Calculated properties

When an O atom (bonded to 2 In and 1 Ga; 3.13 Å from the defect) at an O vacancy (charge 0; the missing O was bonded to 1 In, 1 Ga and 1 Zn; nearest metals Ga at 1.4 Å, Zn at 1.8 Å, In at 2.2 Å, Zn at 3.0 Å and In at 3.5 Å) in amorphous InGaZnO4 of low density (5.24 g/cm³) is calculated with HSE06 on r2SCAN geometries (remark: such values missed their lab check; a learned potential made the glass), the quadrupole coupling C_Q of ¹⁷O is 5.91 MHz.